DFT results

formula	symmetry	system	method	remark	result
Cl<sub>6</sub>IrLi<sub>2</sub>	#148	2D slab, 2 layers thick	rMS-RPBEl	-	density of states N(E) averaged over approximately E<sub>F</sub> ± 0.2 eV 0.654 states/eV per atom; spin polarisation of the electronic states near the Fermi level -82.37 %; maximum site-projected spin moment 0.609 μ_B
P<sub>2</sub>Ru<sub>4</sub>Y	#136	(001)-oriented surface, 7.5 Å thick	PBEsol	-	density of states N(E) averaged over approximately E<sub>F</sub> ± 0.2 eV 1.073 states/eV per atom
FeNi	#129	(100)-oriented surface, 3.7 Å thick	vdW-DF-cx	-	density of states N(E) averaged over approximately E<sub>F</sub> ± 0.2 eV 1.282 states/eV per atom; spin polarisation of the electronic states near the Fermi level -71.82 %; maximum site-projected spin moment 2.895 μ_B
NiCuAl	I4mm	(110) surface, 4.1 Å film	LDA	-	density of states N(E) averaged over approximately E<sub>F</sub> ± 0.2 eV 0.536 states/eV per atom
NbNi	#123	-	r2SCAN+rVV10	-	density of states N(E) averaged over approximately E<sub>F</sub> ± 0.2 eV 0.884 states/eV per atom; Fermi-surface average of v<sub>F</sub> 4.561 10⁵ m/s
FeGeRh<sub>2</sub>	-	(100) surface slab, film thickness ~8 Å, plane indexed on the ordered lattice, Co replacing the outermost Fe atoms	r2SCAN	-	density of states N(E) averaged over approximately E<sub>F</sub> ± 0.2 eV 0.654 states/eV per atom; spin polarisation of the electronic states near the Fermi level -29.91 %; maximum site-projected spin moment 3.360 μ_B
WReSSe3	Pmn21	sheet, 1 layer	r2SCAN+rVV10+SOC	doubtful: the cells may differ in a second way, such as a distortion that only some of them made, so their differences needn't come from the stated change	density of states N(E) averaged over approximately E<sub>F</sub> ± 0.2 eV 0.449 states/eV per atom
AlRh<sub>2</sub>Ta	-	(110) surface slab, ≈10 Å thick, Al → Ga substitution at the outermost Al sites	PBEsol	-	density of states N(E) averaged over approximately E<sub>F</sub> ± 0.2 eV 0.707 states/eV per atom
Mg<sub>2</sub>Pd<sub>3</sub>Sn<sub>3</sub>	#193	(10-11)-oriented surface, 10.9 Å thick	BLYP	-	density of states N(E) averaged over approximately E<sub>F</sub> ± 0.2 eV 0.388 states/eV per atom
CuIn<sub>2</sub>Ni<sub>2</sub>	#164	(10-10)-oriented surface, 14.3 Å thick	LDA	-	density of states N(E) averaged over approximately E<sub>F</sub> ± 0.2 eV 0.578 states/eV per atom
Au<sub>4</sub>BiPd<sub>4</sub>	#139	-	r2SCAN	-	density of states N(E) averaged over approximately E<sub>F</sub> ± 0.2 eV 0.357 states/eV per atom
SrAg₂GeSi(100) slab	I4mm	film 8.7 angstroms in thickness	PBEsol	-	density of states N(E) averaged over approximately E<sub>F</sub> ± 0.2 eV 0.379 states/eV per atom
Ir<sub>2</sub>La<sub>5</sub>Zn<sub>5</sub>	#12	(100)-oriented surface, 17.2 Å thick	HSE06	-	density of states N(E) averaged over approximately E<sub>F</sub> ± 0.2 eV 0.700 states/eV per atom
BaCuSi	#187	(11-20)-oriented surface, 8.2 Å thick	AM05	-	density of states N(E) averaged over approximately E<sub>F</sub> ± 0.2 eV 0.751 states/eV per atom
GaRh<sub>2</sub>SiY	#129	(100)-oriented surface, 4.1 Å thick	PBEsol	-	density of states N(E) averaged over approximately E<sub>F</sub> ± 0.2 eV 0.455 states/eV per atom
RuZn<sub>4</sub>	#87	-	BLYP	-	density of states N(E) averaged over approximately E<sub>F</sub> ± 0.2 eV 0.417 states/eV per atom
Sc5Zn4Al	P4/mmm	(101) surface, 13.0 Å film	HSE06	-	density of states N(E) averaged over approximately E<sub>F</sub> ± 0.2 eV 0.541 states/eV per atom
PPd<sub>2</sub>	#36	(110)-oriented surface, 7.9 Å thick	HSE06	-	density of states N(E) averaged over approximately E<sub>F</sub> ± 0.2 eV 0.356 states/eV per atom
GaLaRh	#129	-	WC	-	density of states N(E) averaged over approximately E<sub>F</sub> ± 0.2 eV 0.768 states/eV per atom
bcc Sr	-	-	PBEsol+D3(BJ)	-	density of states N(E) averaged over approximately E<sub>F</sub> ± 0.2 eV 1.383 states/eV per atom; Fermi-surface average of v<sub>F</sub> 2.591 10⁵ m/s
Al<sub>3</sub>Ca<sub>3</sub>Ge<sub>2</sub>Pd	#189	(10-10)-oriented surface, 18.0 Å thick	HSE06	-	density of states N(E) averaged over approximately E<sub>F</sub> ± 0.2 eV 0.405 states/eV per atom
AuMg<sub>2</sub>Rh	#123	-	MS-B86bl	-	density of states N(E) averaged over approximately E<sub>F</sub> ± 0.2 eV 0.272 states/eV per atom; Fermi-surface average of v<sub>F</sub> 6.849 10⁵ m/s
Fe<sub>2</sub>VW	#123	(110)-oriented surface, 7.8 Å thick	r2SCAN	-	density of states N(E) averaged over approximately E<sub>F</sub> ± 0.2 eV 0.917 states/eV per atom
GeMoSi<sub>3</sub>W	#63	(010)-oriented surface, 7.9 Å thick	GAM	-	density of states N(E) averaged over approximately E<sub>F</sub> ± 0.2 eV 0.515 states/eV per atom
AuCa<sub>5</sub>Zn<sub>4</sub>	#123	-	r2SCAN	-	density of states N(E) averaged over approximately E<sub>F</sub> ± 0.2 eV 0.650 states/eV per atom
Nb<sub>3</sub>Pt<sub>2</sub>Ta<sub>3</sub>	#155	(10-10)-oriented surface, 8.4 Å thick	HSE06	-	density of states N(E) averaged over approximately E<sub>F</sub> ± 0.2 eV 0.726 states/eV per atom
MgPPd<sub>3</sub>	#11	(010)-oriented surface, 5.9 Å thick	r2SCAN	-	density of states N(E) averaged over approximately E<sub>F</sub> ± 0.2 eV 0.413 states/eV per atom
L12 Pd<sub>3</sub>Y	#221	(111)-oriented surface, 9.4 Å thick	r2SCAN+SOC	-	density of states N(E) averaged over approximately E<sub>F</sub> ± 0.2 eV 0.392 states/eV per atom
Ni<sub>4</sub>PdPt<sub>3</sub>	#99	-	optB88-vdW	-	density of states N(E) averaged over approximately E<sub>F</sub> ± 0.2 eV 1.474 states/eV per atom; spin polarisation of the electronic states near the Fermi level -52.73 %; maximum site-projected spin moment 0.771 μ_B
IrNiY<sub>2</sub>	#38	(010)-oriented surface, 3.9 Å thick	PBEsol	-	density of states N(E) averaged over approximately E<sub>F</sub> ± 0.2 eV 0.641 states/eV per atom
IrSiTa	#62	(110)-oriented surface, 6.5 Å thick	PBEsol	-	density of states N(E) averaged over approximately E<sub>F</sub> ± 0.2 eV 0.640 states/eV per atom
CoCu2Al4	-	(100) film, about 12 Å thick (on the ordered crystal's own axes)	r2SCAN	-	density of states N(E) averaged over approximately E<sub>F</sub> ± 0.2 eV 0.489 states/eV per atom